First-principles data

TASK predicts that Si-site C near the boundary between SiO<sub>2</sub> and polar-face 4H-SiC (1.3 Å into the amorphous SiO2 from interface 2, the C face, (000-1), of 4H-SiC against SiO2, at a site bonded to 4 O) (remark: one site in one model; shallow levels aren't counted; includes a wider rearrangement of the stack; involves a charge that breaks a bond of the interface's own) has a stable charge state q at E<sub>F</sub> = E<sub>V</sub> (4H-SiC) of 0.00 e and a thermodynamically stable charge state with the Fermi level at the 4H-SiC CBM of -2 e.